DFT results

Within DFT (PBEsol), cadmium at the aluminum position (site 4 of 4) in GaAl7As8 (Amm2) (sublattice concentration 1/21) (remark: doubtful) is found to have a substitution energy of 1.47 eV.

Within r2SCAN+SOC, arsenic at the antimony position (site 1 of 3) in In8P5Sb3 (P1) (sublattice concentration 1/6) (remark: doubtful: it includes the strain energy of another functional's geometry) is found to have a substitution energy of -0.44 eV.